compound & space group & system & method & remark & result \\
\hline
(101) face of α-cristobalite (SiO$_2$) bearing 4.9 single silanols (≡Si–OH) per square nanometre & - & reaction La-O-H* + LaCp3 → La-O-La(C5H5)2* + CpH (next cycle's ligand exchange; following O-H* + LaCp3 → O-La(C5H5)2* + CpH and then O-La(C5H5)2* + H2O → O-La(C5H5)(OH)* + CpH and then O-La(C5H5)(OH)* + H2O → O-La(OH)2* + CpH; the grafted La is bonded to two O and two OH of the surface), 1.63 nm² cell & r2SCAN+rVV10 & not checked against measurements; the reference surface relaxed to a lower form; the starting fragment isn't quite the equation's & pre-reaction adsorption energy (negative = energetically favorable) -1.72 eV; ΔE from infinitely separated reactants to infinitely separated products -0.76 eV; E(adsorbed products before desorption) − E(separated reactants) -1.30 eV; desorption energy of the gas-phase product 0.54 eV \\
the reaction cyclo[CH(SiH)CHCHCHCH]* → cyclo[CH(Si)CHCHCHCH]* + H* on Si/Ti-terminated C54-TiSi2(131) (axes a < b < c) & - & - & harmonic transition-state theory on optB88-vdW//rev-vdW-DF2 & the same calculation in rev-vdW-DF2 missed its lab check on barriers & log10 of the rate constant of the forward reaction in s⁻¹ at 200 °C 9.9; log10 of the rate constant of the forward reaction in s⁻¹ at 300 °C 10.5; log10 of the rate constant of the forward reaction in s⁻¹ at 400 °C 10.9; base-10 logarithm of the per-site reverse rate constant in s⁻¹ at 300 °C and unit coverages 10.1 \\
(2×1) Si(100) with H on every dimer atom, one each & - & etch step F2(g) → 2 F (together on a further Si), with the surface's Si-Si and Si-H parted, and Si-H formed (the first reaction of F2 near the Si-Si dimer bond of (*Si)2(*SiH)SiF), 1.18 nm² cell & r2SCAN+rVV10 & other bonds change too & ΔZPE of reaction (separated reactants → product) 0.07 eV \\
Mg6 cluster adsorbed on clean InP(110) & - & lowest form found, unreacted with the surface & PBEsol & the same calculation in r2SCAN+rVV10 missed its lab check; the intact adatom is only metastable; a larger cell may hold a lower, longer shape; the flat form isn't level & energy gain per atom on clustering of isolated adatoms (positive if clustering is favorable) 0.00 eV; binding energy of one atom to the rest of the adsorbed cluster, relative to an isolated adatom (positive if bound) 0.17 eV \\
alpha-Al2O3 & R-3c & Ga on Al's site next to Ga on Al's site, charge -1, spin 1/2, about C1 symmetry, nucleus: O with 3 Al at 1.81 to 1.93 Å, 2.27 Å from the atom with the most spin & r2SCAN on HSE06 geometries & this charge is never the stable one & C$_Q$(¹⁷O) 2.22 MHz; integrated spin magnetization in the atom's Voronoi volume 0.041 electrons \\
monoclinic HfO$_2$ & - & Al$_\text{Hf}$–Cu$_\text{i}$ complex, charge +3, spin 1/2, about C1 symmetry, nucleus: Cu with 5 O at 1.80 to 2.36 Å, 1 Al at 2.53 Å and 1 Hf at 2.68 Å, part of the defect, 3.24 Å from the atom with the most spin & DD-PBE0 on HSE06 geometries & - & integrated spin magnetization in the atom's Voronoi volume -0.001 electrons \\
amorphous In-Ga-O with In:Ga = 1:1 & - & In atom (bonded to 6 O; 3.00 Å from the defect) at interstitial H (charge +1; as a hydroxyl; nearest metals In at 2.6 Å, In at 2.6 Å, In at 3.0 Å, In at 3.4 Å and In at 3.4 Å) & HSE06 on r2SCAN geometries & such values missed their lab check, which had only other elements; a learned potential made the glass & QCC C_Q for In-115 237 MHz \\
12.5 O per nm² adsorbed on Ge(100)-(2×1) with both atoms of every dimer singly capped by H & - & 1.28 nm² cell & rev-vdW-DF2//r2SCAN+rVV10 & a rebuilt layer, which a real surface needn't reach; r2SCAN+rVV10 missed its lab check on level shifts & ΔE$_{vac}$ vs. the unmodified surface (referenced to the potential deep in the slab) 1.62 eV \\
near-interface O vacancy in a-SiO$_2$/β-Ga$_2$O$_3$(-201) & - & 5.8 Å into the amorphous SiO2 from interface 2, at a site bonded to 2 Si & HSE06 & one site in one model; not converged with the cell's size; this method missed its lab check & Hubbard U of the defect level, U_eff, with q = +1 as the middle charge state -1.73 eV \\
gaseous Mo(HCOO)Br3 & - & - & ωB97M-V//ωB97X-D3(BJ) & the singlet is spin-contaminated, so the true gap may be twice this & energy of the singlet state with respect to the triplet state 35.5 kJ mol⁻¹ \\
a-InGaZnO (In:Ga:Zn = 1:2:1) & - & Ga atom (bonded to 4 O; 3.06 Å from the defect) at interstitial H (charge -1; as a hydroxyl; nearest metals Zn at 2.5 Å, Ga at 2.5 Å, Ga at 2.6 Å, Zn at 2.9 Å and Ga at 3.1 Å) & r2SCAN & such values missed their lab check; a learned potential made the glass; it may ionize in a larger cell; metals trap two of the electrons, and in HSE06 such forms are almost never as stable as charge +1; includes a lasting rearrangement of the glass & ⁷¹Ga quadrupole coupling constant (C_Q) -8.0 MHz; electric field gradient asymmetry parameter 0.49 \\
amorphous In-Zn-O with In:Zn = 5:1 & - & Zn atom (neighbours O at 1.93, 2.01, 2.04, 2.16 and 2.26 Å; nearest metal Zn at 2.84 Å; 2.36 Å from the defect) at interstitial H (charge +1; as a hydroxyl; nearest metals Zn at 2.4 Å, In at 2.6 Å, Zn at 2.7 Å, In at 2.7 Å and In at 2.8 Å) & LAK on r2SCAN geometries & such values missed their lab check; a learned potential made the glass & C_Q(⁶⁷Zn) -17.3 MHz; electric field gradient asymmetry parameter 0.39 \\
Cu/Ni(111) (single adatom, B step, triangular microfacet) & - & - & RPBE & - & nearest-neighbor Ni distance at the step foot 2.42 Å; Bader charge at the foot of the step 0.04 e; absolute Hirshfeld spin moment at the foot of the step 0.01 μB \\
COOH adsorbed on (CH$_3$)$_3$CN-precovered Mo(110) with 1.7 (CH$_3$)$_3$CN per nm² & - & 1.75 nm² cell & rev-vdW-DF2 & - & smallest bond length between O of the adsorbate and Mo of the surface 2.16 Å; smallest bond length between C of the adsorbate and Mo of the surface 2.12 Å; longest O–C bond in the adsorbed species 1.37 Å; intra-adsorbate O–H bond length 0.98 Å \\
NH$_2$/H-terminated AlN(10-10) (one NH$_2$ on each surface Al, one H on each surface N) & - & band of the antisymmetric Al-N stretch of N bonded to three Al and Hf (3 modes per cell) at the reacting site after the step N-H* + N-Hf(NH2)3* → (N)2Hf(NH2)2* + NH3 (earlier: HfCl4 binds at N-H and loses Cl as HCl, then NH3 replaces the grafted group's Cl with NH2, releasing HCl (three times)), 0.9 nm² cell & PBEsol & the product may have lower forms & intensity-weighted harmonic frequency ΣI_iω_i/ΣI_i 759 cm-1 \\
the reaction SiH3Cl* → SiH2Cl* + H* on Si-terminated IrSi(011) (axes b < a < c) precovered with 19.1 Ir per nm² & - & 1.57 nm² cell & rev-vdW-DF2 & the saddle is mainly another motion than the bond's breaking & d$_{TS}$(Si-H), breaking bond 1.52 Å; imaginary frequency of the transition state (magnitude, rigid slab) 53 cm-1; net atomic Bader charges summed over the adsorbate in the transition state 0.11 e; zero-point energy contribution to the forward activation barrier -0.03 eV \\
a-InGaZnO (In:Ga:Zn = 1:3:6) & - & Zn atom (bonded to 3 O; to 4 O without the defect; 3.86 Å from the defect) at an O vacancy holding one H (charge +1; as H on metal; the missing O was bonded to 1 Ga and 3 Zn; nearest metals Zn at 1.7 Å, Zn at 2.1 Å, Ga at 2.7 Å, Zn at 2.7 Å and Ga at 3.5 Å) & r2SCAN & such values missed their lab check; a learned potential made the glass & C_Q(⁶⁷Zn) 48.7 MHz; electric field gradient asymmetry parameter 0.18 \\
NH$_2$- and NH-covered beta-phase Si$_3$N$_4$(0001) (6.0 and 6.0 per nm², respectively) & - & O atom (in C6H14O3V; bonded to C and V; accepting an H bond from N; one of 2 alike) of the adsorbed product of the step N-H* + VO(OiPr)3 → N-VO(OiPr)2* + iPrOH, coverage 0.67 per nm² & HSE06 ΔSCF on r2SCAN+rVV10 geometries & not checked against measurements; the product may have lower forms & core-level O 1s binding-energy shift (relative to O bonded to C and V in gaseous VO(OiPr)3) -1.30 eV \\
H_i defect near the interface of nitrided SiO$_2$ on the (11-20) face of 4H-SiC & - & 2.1 Å into the amorphous SiO2 from interface 1, bonded to 1 N at charge +1, bonded to 1 Si at charge -1, Fermi level at the VBM of 4H-SiC, against H2 molecules & HSE06 & one site in one model; its rebonding leaves an atom further out short of a bond; not checked against measurements & formation energy of the defect with charge q = 0 2.15 eV \\
OsAl & No. 221 & freestanding 0.42 nm thick membrane with (110) surface orientation, made, 2 atomic layers, 300 K, current along [001] & PBEsol + non-self-consistent spin-orbit coupling on rescaled r2SCAN geometries & not checked against measurements & ballistic Landauer conductance per width 7.69 G₀/nm; Sharvin conductance per unit area 1.41 ×10¹⁵ S/m²; (G$_{bal}$/A)/(G$_{bal}$/A)_bulk 1.16; (σ/τ)/(σ/τ)_bulk at equal constant τ 0.896 \\
N vacancy with added F near the interface of SiO$_2$ on the polar faces of GaN & - & 5.9 Å into the GaN from interface 2, the N face, (000-1), of GaN against SiO2 & r2SCAN & one site in one model; not checked against measurements & energy change upon passivation, with atoms supplied by or released as F$_2$ molecules and the Fermi energy at the center of the GaN bandgap (negative when exothermic) -4.31 eV; ΔE$_r$ of passivation by HF releasing 1/2 H$_2$ (ΔE$_r$ < 0 exothermic), E$_F$ = midgap of GaN -1.49 eV \\
argutite (GeO$_2$) & - & W$_\text{Ge}$–V$_\text{Ge}$ complex, in the lowest form on its migration path & HSE06 & not checked against measurements & relaxation volume in charge state -2 with the Fermi level at the valence band maximum 11.5 Å3; defect relaxation volume in charge state -2 at E$_F$ = E$_{CBM}$ -5.4 Å3 \\
the reaction MoO2Br2* → MoOBr2* + O* on Si-terminated Mo3Si(110) precovered with 17.7 Mo per nm² & - & 1.35 nm² cell & harmonic transition-state theory on rev-vdW-DF2 & this method missed its lab check on clean surfaces' barriers; it may split as it lands; the barrier may be too high, as the path starts above the reactants' lowest state; may be too fast, as any rise to the separated fragments isn't counted & log10 of the rate constant of the forward reaction in s⁻¹ at 200 °C 8.0; log10 of the rate constant of the forward reaction in s⁻¹ at 300 °C 8.7; log10 of the rate constant of the forward reaction in s⁻¹ at 400 °C 9.3 \\
cubic GaP & - & Pt$_\text{Ga}$ center, charge -2, spin 1/2, about Cs symmetry, nucleus: P with 4 Ga at 2.36 to 2.38 Å, 6.03 Å from the atom with the most spin & HSE06 & - & integrated spin magnetization in the atom's Voronoi volume 0.014 electrons; s-projected spin magnetization within the atom's PAW sphere 0.002 electrons; N$_p$↑ − N$_p$↓ in the atom's PAW sphere 0.007 electrons \\